DFT results

[r2SCAN] HInRbSb in P3m1: E_form = -0.41 eV per atom